compound; case; method; remark; mean electronic dielectric constant
monoclinic (P21/c) ZrO2 with La on 12.5% of the cation sites and compensating vacancies on 3.12% of the O sites, with the dopants clustered on neighbouring sites; σ = 0, Zr28La4O62 supercell; DFT-r2SCAN; "not checked against measurements; a more distorted form of the stress-free monoclinic phase is lower"; 4.74
t-phase ZrO2 (space group P42/nmc) with 6.25 cation% Te; stress-free, Zr30Te2O64 SQS supercell, one configuration; DFT-r2SCAN; not checked against measurements; 5.17